First-principles data

BeAs2 in C2/c, #15 (external pressure of 8 GPa) was studied in r2SCAN (remark: doubtful), where its effective mass of electrons equals 0.38 m₀.
Within HSE06+D3(BJ), C6H5FN2 in P-1, #2 (remark: doubtful) is found to have an effective mass of electrons of 4.65 m₀.
Within PBEsol+D3(BJ), B2S2O9 in C2, #5 (external pressure of 6 GPa) is found to have an effective mass of electrons of 0.80 m₀.
Within rVV10, C5H8S3 in C2/c, #15 is found to have an effective mass of electrons of 2.55 m₀.
Within HSE06+D3, BSe in R-3m, #166 is found to have an effective mass of electrons of 0.34 m₀.
Within PBEsol, BiS2 in C2/m (at 4 GPa) is found to have an effective mass of electrons of 0.29 m₀.
Within HSE06, PbHfSiO5 in C2/c, #15 (remark: doubtful) is found to have an effective mass of electrons of 1.32 m₀.
Cs2InCl5 in P4/mmm, #123 was studied in TPSS, where its effective mass of electrons equals 0.70 m₀.
Within HSE06, Li2MgCdBi2 in P-4m2, #115 is found to have an effective mass of electrons of 0.02 m₀.
KCdCrBr6 in P312, #149 was studied in LDA, where its effective mass of electrons equals 4.32 m₀.
VS2H in R3m, #160 was studied in r²SCAN+D3(BJ), where its effective mass of electrons equals 0.96 m₀.
Ag2MgSnS4 in I-42m, #121 was studied in MS-PBEl, where its effective mass of electrons equals 0.19 m₀.
Within r2SCAN, Li3CrO3H3 in R3, #146 (at the lattice parameters of Li3MoO3H3) (remark: doubtful) is found to have an effective mass of electrons of 5.56 m₀.
Y4Sc3GaO12 in P-1, #2 was studied in r2SCAN (remark: doubtful), where its effective mass of electrons equals 1.86 m₀.
InBiSe2 in R3m (+0.5% uniaxial strain along [1-100]) was studied in rVV10, where its effective mass of electrons equals 0.13 m₀.
PbBF5 in Pmn21 was studied in PBEsol, where its effective mass of electrons equals 1.58 m₀.